DFT results

Compound & Symmetry & Functional & B$_{0}$ [GPa] \\
\hline
Ni3Te & Cmcm & r²SCAN & 138 \\
ZnPdBa & P6$_{3}$/mmc, No. 194 & GGA-PBEsol & 50 \\
CaFeCoSi2 & I-4m2 & r²SCAN & 103 \\
Zr$_{6}$Sc$_{2}$Mg$_{2}$C$_{3}$N$_{7}$ & Cmmm, No. 65 & r²SCAN & 224 \\